Simulation summary

When an unsaturated bond on a Ge atom bonded to three other Ge atoms, close to the interface of GeO2 on Ge(001), model 2 (Ge side of interface 2, d = 0.0 Å) is calculated with HSE06 (remark: one site in one model; shallow levels aren't counted), the equilibrium trap charge state with EF at Ev of Ge is 0.00 e and the charge state of lowest formation energy at the Ge conduction band minimum is -1 e.